Calculated properties

LiCaAlF6 in P-31c, +0.75% biaxial strain in the (0001) plane
functional: PBEsol
lattice strain perpendicular to the (0001) planes: -0.736 %

Pb6S5Se in #164, +1.5% biaxial strain in the (0001) plane
functional: PBE
lattice strain perpendicular to the (0001) planes: -1.501 %

LaGdO3 in P3m1, +2% biaxial strain in the (0001) plane
functional: PBE
lattice strain perpendicular to the (0001) planes: -2.289 %

TaWS3Se in P3m1, +0.5% biaxial strain in the (0001) plane
functional: PBE+D3(BJ)
lattice strain perpendicular to the (0001) planes: -0.127 %

PbSb2Te4 in R-3m, +3% biaxial strain in the (0001) plane
functional: r2SCAN+rVV10
lattice strain perpendicular to the (0001) planes: -3.493 %

IrCo3Si4 in #146, -3% biaxial strain in the (0001) plane
functional: PBE
lattice strain perpendicular to the (0001) planes: 2.701 %

TaGe2Sb in #160, +2% biaxial strain in the (0001) plane
functional: r2SCAN
lattice strain perpendicular to the (0001) planes: -1.095 %

TiO2 in #152, +1.2% biaxial strain in the (0001) plane
functional: PBEsol
lattice strain perpendicular to the (0001) planes: -1.578 %

Ge2As2Te5 in #164, +2.4% biaxial strain in the (0001) plane
functional: rVV10
lattice strain perpendicular to the (0001) planes: -2.447 %

YSc2N3 in #164, +1% biaxial strain in the (0001) plane
functional: PBEsol
lattice strain perpendicular to the (0001) planes: -0.478 %

ordered MnSe0.5Te0.5 in #187, -1.6% biaxial strain in the (0001) plane
functional: PBE
lattice strain perpendicular to the (0001) planes: 1.237 %

Mo4STe7 in P3m1, -1.2% biaxial strain in the (0001) plane
functional: rev-vdW-DF2
lattice strain perpendicular to the (0001) planes: 0.717 %

ordered Si0.5Ge0.5 in #166, +1% biaxial strain in the (0001) plane
functional: PBEsol
lattice strain perpendicular to the (0001) planes: -0.416 %

SnSiGe2 in P63mc, +1.6% biaxial strain in the (0001) plane
functional: PBEsol
lattice strain perpendicular to the (0001) planes: -0.608 %

ZrMo2O8 in P-3m1, -0.75% biaxial strain in the (0001) plane
functional: PBE+D3(BJ)
lattice strain perpendicular to the (0001) planes: 2.144 %

beta-Ge3N4 in #176, +1.5% biaxial strain in the (0001) plane
functional: PBEsol
lattice strain perpendicular to the (0001) planes: -0.683 %

MgZnO2 in P3m1, -1% biaxial strain in the (0001) plane
functional: PBE
lattice strain perpendicular to the (0001) planes: 0.985 %

MgCd3Zn3Se7 in #160, +4.5% biaxial strain in the (0001) plane
functional: PBEsol
lattice strain perpendicular to the (0001) planes: -3.365 %

MoSn3S8 in #166, -1.2% biaxial strain in the (0001) plane
functional: r2SCAN
lattice strain perpendicular to the (0001) planes: 0.443 %

YbMg2Bi2 in P-3m1, -1.2% biaxial strain in the (0001) plane
functional: PBE
lattice strain perpendicular to the (0001) planes: 0.861 %

NiCo2SiGe in #187, +1.5% biaxial strain in the (0001) plane
functional: PBE
lattice strain perpendicular to the (0001) planes: -0.877 %

BaAlSiH in P3m1, -0.8% biaxial strain in the (0001) plane
functional: PBEsol
lattice strain perpendicular to the (0001) planes: 0.685 %

ordered Sn0.125Si0.875 in #156, -2% biaxial strain in the (0001) plane
functional: PBEsol
lattice strain perpendicular to the (0001) planes: 0.824 %

TiSi6C7 in #160, -1.5% biaxial strain in the (0001) plane
functional: PBEsol
lattice strain perpendicular to the (0001) planes: 0.452 %

Bi2RuFeO6 in #146, +2% biaxial strain in the (0001) plane
functional: PBEsol
lattice strain perpendicular to the (0001) planes: -3.323 %

CoZn in #187, +0.75% biaxial strain in the (0001) plane
functional: PBEsol
lattice strain perpendicular to the (0001) planes: -0.501 %

TiNbAlC in #164, +1.5% biaxial strain in the (0001) plane
functional: PBEsol
lattice strain perpendicular to the (0001) planes: -0.900 %

ordered In1.5Al0.5O3 in #146, -0.8% biaxial strain in the (0001) plane
functional: LDA
lattice strain perpendicular to the (0001) planes: 0.788 %

4H-SiC in #186, -1.6% biaxial strain in the (0001) plane
functional: PBEsol
lattice strain perpendicular to the (0001) planes: 0.348 %

ordered SnS0.2Se0.8 in #166, -1% biaxial strain in the (0001) plane
functional: PBEsol
lattice strain perpendicular to the (0001) planes: 1.117 %

LiNbS3 in #161, -1.5% biaxial strain in the (0001) plane
functional: r2SCAN
lattice strain perpendicular to the (0001) planes: 1.114 %

ordered Ge0.625Si0.375 in #156, +1.5% biaxial strain in the (0001) plane
functional: PBE
lattice strain perpendicular to the (0001) planes: -0.418 %